Simulation summary

Crystal, Symmetry, Functional, Result
BaNi₂P₂, No. 139, r²SCAN+rVV10, energy width of the hyperbolic regime 0.00 eV; C* 7; lightness L* 63; red–green coordinate a* 7; CIE 1976 colour parameter b* -1; minimum plasma frequency over polarization directions 3.32 eV
ScF₂, No. 164, r²SCAN+rVV10, energy width of the hyperbolic regime 1.13 eV; C* 61; lightness L* 81; red–green coordinate a* -15; CIE 1976 colour parameter b* 59; integrated solar absorptance A_sol of an optically flat surface 50 %
SrZnSb₂, No. 129, r2SCAN meta-GGA, energy width of the hyperbolic regime 1.24 eV; C* 20; lightness L* 62; red–green coordinate a* 3; CIE 1976 colour parameter b* -20; minimum plasma frequency over polarization directions 0.60 eV
HfMoSi, No. 189, r2SCAN meta-GGA, energy width of the hyperbolic regime 0.00 eV; C* 2; lightness L* 75; red–green coordinate a* 0.00; CIE 1976 colour parameter b* 2; minimum plasma frequency over polarization directions 2.14 eV